DFT results

compound  symmetry  system  theory  remark  result
clean Si(111)-2×2 with adatoms  -  band of the antisymmetric C-H stretch of CH3 bonded to Si (2 modes per cell) at the reacting site after the step SiH3CH3(g) → SiH2CH3* + H* (at an adatom and the nearest rest atom (bare Si and bare Si)), 1.5 nm² cell  r2SCAN+rVV10  the product may have lower forms  mean harmonic wavenumber weighted by IR intensity 3105 cm-1; anharmonicity-corrected wavenumber (Morse model) 2977 cm-1; harmonic frequency ω of the deuterated analog (D for H) 2298 cm-1
quartz (SiO2)  P3221, No. 154  Hf–H complex (Hf_Si–H_i), charge -1, C1 symmetry, local vibrational mode: the 3rd highest of 4, in a phonon gap  DFT (r2SCAN)  its lab check passed, but had no case like this  ν_harm 981 cm-1; harmonic mode frequency ω (72-site supercell, Brillouin zone sampled at one point) 990 cm-1